Simulation summary

ordered Hf0.5Zr0.5H2S2 (C2/m, #12) by rev-vdW-DF2 => G_Hill 11.76 GPa, Young's modulus E in the Hill approximation 28.52 GPa, ω_max(Γ) of the simulation cell 4312 cm-1, isotropic Poisson ratio (VRH) 0.212
BBaPRu2 (I4mm, #107), (100)-oriented surface, slab thickness = 8.0 Å by PBEsol => electronic DOS in a window of about ±0.2 eV centered on the Fermi energy 0.511 states/eV per atom
AsAuPd5 (P4/mmm, #123), substitutional Pt impurity at the Pd site (11-fold site), 1 in every 20 substituted by PBEsol => electronic DOS in a window of about ±0.4 eV centered on the Fermi energy 0.553 states/eV per atom
Sr2PtI (P21/m), (010) surface, 8.9 Å film by r2SCAN => γ_surf 0.57 J/m^2